Calculations on the $\mathrm{Mg_{B}}$-$\mathrm{C_{N}}$ associate in c-BN (charge -1, spin 1/2, about C3v symmetry, nucleus: B with 1 C at 1.54 Å and 3 N at 1.57 to 1.58 Å, 1.54 Å from the atom with the most spin, mean of 3 alike) with HSE06 (remark: in a test radical the isotropic part was over 25% off the all-electron value) yield a smallest-magnitude principal value of the ¹¹B hyperfine tensor of -17.1 MHz, a middle ¹¹B hyperfine tensor eigenvalue (ordered by magnitude) of -25.5 MHz, a largest-magnitude principal value of A(¹¹B) of -26.5 MHz and a core-polarization correction to the ¹¹B Fermi-contact hyperfine coupling of 2.09 MHz.